Calculated properties

At the transition-state theory on ωB97M-V//r²SCAN+rVV10 level, the reaction O-H* + Ru(EtCp)(dmpd) → O-Ru(dmpd)* + EtCpH (Ru(EtCp)(dmpd) = (2,4-dimethylpentadienyl)(ethylcyclopentadienyl)ruthenium) on amorphous Al2O3 surface bearing 7.2 OH groups per nm² (1.11 nm² periodic slab, gas held at 10 Pa) (remark: r2SCAN+rVV10 missed its lab check on sticking probabilities; crowded by its periodic images; one patch of a glass that a learned potential made; the slab has a lower form; with estimated vibrations) shows a common logarithm of the forward reaction rate coefficient (per second, from the adsorbed state) at 250 °C of -9.6.
According to transition-state theory on optB88-vdW//r²SCAN+rVV10, the reaction [C4H7O2]* + MoO2Cl2 → Cl* + [C4H7O2]MoO2Cl at a full inhibitor layer of butanoic acid (bound by nPrCOOH + NH2* → C4H7O2* + NH3; 4.3 per nm²) on a-Si3N4 with an areal density of 4.3 per nm² for NH2 and 4.3 per nm² for NH (1.16 nm² periodic slab, gas held at 10 Pa) (remark: not checked against measurements; a higher saddle may lie on the way; from a constrained structure, not a true saddle; its edge-sharing tetrahedra may be unusually reactive; one patch of a glass that a learned potential made; other bonds change too; the slab has a lower form; the true top may be higher; with estimated vibrations) has a common logarithm of the forward reaction rate coefficient (per second, from the adsorbed state) at 400 °C of -12.2.
According to transition-state theory on rev-vdW-DF2//r²SCAN+rVV10, the reaction C6H11* + H2 → C6H12 + H* at a full inhibitor layer of 3-hexyne (bound by hexyne + H* → C6H11*; 2.5 per nm²) on amorphous HfO2 surface bearing 6.7 OH groups per nm² (1.19 nm² periodic slab, gas held at 10 Pa) (remark: r2SCAN+rVV10 missed its lab check on layers' densities and losses; a higher saddle may lie on the way; one patch of a glass that a learned potential made; with estimated vibrations) has a common logarithm of the forward reaction rate coefficient (per second, from the adsorbed state) at 250 °C of -15.7.
According to transition-state theory on rev-vdW-DF2//r²SCAN+rVV10, the reaction HfI4 → HfI3* + I* at a full inhibitor layer of 3-hexyne (bound by hexyne → C6H9* + ½ H2; 3.2 per nm²), less one molecule per cell, on clean ruthenium (0001) surface (1.57 nm² periodic slab, gas held at 10 Pa) (remark: not checked against measurements; from a constrained structure, not a true saddle; the inhibitors move aside, over an unknown barrier; the rate leaves out the wait in a deeper state, so may be far too fast; the top may be a constrained point on the way into the layer; with estimated vibrations) has a common logarithm of the forward reaction rate coefficient (per second, from the adsorbed state) at 250 °C of 8.5.
At the transition-state theory on optB88-vdW//r²SCAN+rVV10 level, the reaction [C7H18NSi]* + Hf(NMe2)4 → NMe2* + [C7H18NSi]Hf(NMe2)3* (Hf(NMe2)4 = tetrakis(dimethylamido)hafnium) at a full inhibitor layer of (diethylamino)trimethylsilane (bound by SiMe3(NEt2) → SiC7H18N* + ½ H2; 2.0 per nm²) on bare W(110) (1.48 nm² cell, gas at 10 Pa) (remark: not checked against measurements; an unconfirmed saddle; its electronic state is in doubt; with estimated vibrations) shows a common logarithm of the forward reaction rate coefficient (per second, from the adsorbed state) at 250 °C of -13.2.
At the transition-state theory on rev-vdW-DF2//r²SCAN+rVV10 level, the reaction PhPO3H2 → C6H6O3P* + H* (by O-H scission, opening one of the surface's Si-O bonds; PhPO3H2 = phenylphosphonic acid) on methylated amorphous SiO2 (a model of SiOCH), with 2.8 Si-CH3 and 1.4 OH per nm² (1.45 nm² cell, gas at 10 Pa) (remark: this method missed its lab check on sticking probabilities; a lower path may exist; one patch of a glass that a learned potential made; the slab may have a lower form; with estimated vibrations) shows a common logarithm of the forward reaction rate coefficient (per second, from the adsorbed state) at 250 °C of -3.3.
At the transition-state theory on optB88-vdW//r²SCAN+rVV10 level, the reaction [C4H7O]* + Ru(dmbd)(CO)3 → [C4H7O]Ru(dmbd)(CO)2* + CO (Ru(dmbd)(CO)3 = tricarbonyl(2,3-dimethylbutadiene)ruthenium) at a full inhibitor layer of butanal (bound by butanal → C4H7O* + ½ H2; 5.6 per nm²), less one molecule per cell, on clean (100)-oriented TiN surface (1.78 nm² periodic slab, gas held at 10 Pa) (remark: not checked against measurements; from a constrained structure, not a true saddle; its electronic state is in doubt; with estimated vibrations) shows a common logarithm of the forward reaction rate coefficient (per second, from the adsorbed state) at 250 °C of -24.4.
At the transition-state theory on optB88-vdW//r²SCAN+rVV10 level, the reaction [C5H7O2]* + Ta(NMe2)5 → NMe2* + [C5H7O2]Ta(NMe2)4* (Ta(NMe2)5 = pentakis(dimethylamido)tantalum) at a full inhibitor layer of acetylacetone (enol) (bound by Hacac → C5H7O2* + ½ H2; 2.7 per nm²), less one molecule per cell, on clean copper (111) surface (1.48 nm² periodic slab, gas held at 10 Pa) (remark: not checked against measurements; from a constrained structure, not a true saddle; with estimated vibrations) shows a common logarithm of the forward reaction rate coefficient (per second, from the adsorbed state) at 250 °C of 7.6.
At the transition-state theory on optB88-vdW//r²SCAN+rVV10 level, the reaction EtSH → SEt* + H* (by S-H scission; EtSH = ethanethiol) on clean molybdenum (110) surface (1.12 nm² periodic slab, gas held at 10 Pa) (remark: r2SCAN+rVV10 missed its lab check on sticking probabilities; with estimated vibrations) shows a common logarithm of the forward reaction rate coefficient (per second, from the adsorbed state) at 250 °C of 11.3.
According to transition-state theory on rev-vdW-DF2//r²SCAN+rVV10, the reaction MoO2Br2 → MoOBr2* + O* on clean cobalt (0001) surface (0.84 nm² periodic slab, gas held at 10 Pa) (remark: this method missed its lab check on sticking probabilities; from a constrained structure, not a true saddle; the adsorbed molecule has a nearly broken bond; with estimated vibrations) has a common logarithm of the forward reaction rate coefficient (per second, from the adsorbed state) at 250 °C of 5.9.